crystal & symmetry & case & functional & ionization energy [eV] \\
\hline
Cd2ZnS3 & Pmn21 & (010) surface, 12.1 Å film & r²SCAN+D4 & 6.14 \\